Calculated properties

According to PET-OMat-S (machine-learned potential), PbMoF$_6$ (I4/m, #87) has a total energy with respect to the R$\bar{3}$m structure of -46.76 meV per atom.

At the HSE06+D3(BJ) level, ZnSe (P6$_3$/mmc, #194) (remark: doubtful: it includes the strain energy of another functional's geometry) shows a total energy with respect to the R$\bar{3}$m structure of 87.70 meV per atom.

At the mBEEF level, Hf$_4$Mo (Fmmm, #69) (remark: doubtful: it includes the strain energy of another functional's geometry) shows a total energy with respect to the R$\bar{3}$m structure of 111.4 meV per atom.

At the RPA@r2SCAN level, Hf (Fm-3m) shows a total energy with respect to the R$\bar{3}$m structure of 49.49 meV per atom.

According to PBEsol+SOC, Fe3Ni (P4/mmm) (remark: doubtful: it includes the strain energy of another functional's geometry) has a total energy with respect to the R$\bar{3}$m structure of 16.05 meV per atom.

According to DFT-r2SCAN, BS (P63/mmc) (remark: doubtful: it includes the strain energy of another functional's geometry) has a total energy with respect to the R$\bar{3}$m structure of 1437 meV per atom.

At the SCAN level, BaIr (Pnma) (remark: doubtful: it includes the strain energy of another functional's geometry) shows a total energy with respect to the R$\bar{3}$m structure of 26.19 meV per atom.